First-principles data

AlH(hfac) adsorbed on Al-terminated θ-CuAl2(001), hfac: hexafluoroacetylacetonate by optB88-vdW//rev-vdW-DF2 (remark: the same calculation in rev-vdW-DF2 missed its lab check) → energy of formation from Al(s), H₂O(g), CH₄(g), HF(g) and H₂(g) 5.50 eV